DFT results

Q: What does DFT (PBEsol) give for ZrOS (P213)?
A: The elastic stiffness constant C44 is 57.54 GPa, the isotropic Poisson ratio (VRH) is 0.332, the longitudinal wave speed cL in a polycrystal is 6.551 km/s, the polycrystalline transverse sound velocity is 3.289 km/s and the ΘD (elastic) is 442.6 K.

Task: estimate the DFT-LDA result for CsCl-type LaCd (Pm-3m) (at 2 gigapascals).
Answer: elastic stiffness constant C44 40.92 GPa and isotropic Poisson ratio (VRH) 0.372

Q: What does DFT (PBEsol) give for Heusler YAu₂In?
A: The elastic stiffness constant C44 is 39.52 GPa, the isotropic Poisson ratio (VRH) is 0.385, the longitudinal wave speed cL in a polycrystal is 3.413 km/s, the polycrystalline transverse sound velocity is 1.476 km/s and the ΘD (elastic) is 181.8 K.

Q: What does DFT (PBEsol) give for HfCu₂Al (Fm-3m) (constrained to the TiCu₂Al lattice)?
A: The elastic stiffness constant C44 is 105.5 GPa, the isotropic Poisson ratio (VRH) is 0.344, the longitudinal wave speed cL in a polycrystal is 5.466 km/s, the polycrystalline transverse sound velocity is 2.666 km/s and the ΘD (elastic) is 376.9 K.